DFT results

Task: estimate the r2SCAN+U, with Gd³⁺ and U = 5 eV result for HgGd2 (space group I4/mmm, No. 139) (U: 5, valence: 3).
Answer: position of the highest occupied 4f level (r2SCAN+U) -8.4 eV and energy position of the first unoccupied 4f state from r²SCAN+U 3.5 eV

Q: What does r2SCAN+U, with Er³⁺ and U = 5 eV give for Er4Zr3O12 (space group P-1) (U: 5, valence: 3)?
A: The position of the highest occupied 4f level (r2SCAN+U) is -2.3 eV and the energy position of the first unoccupied 4f state from r²SCAN+U is 5.9 eV.

Task: estimate the r2SCAN+U, with Dy³⁺ and U = 5 eV result for DyHI2 (space group P6_3/mmc, No. 194) (U: 5, valence: 3).
Answer: position of the highest occupied 4f level (r2SCAN+U) -4.1 eV and energy position of the first unoccupied 4f state from r²SCAN+U 2.4 eV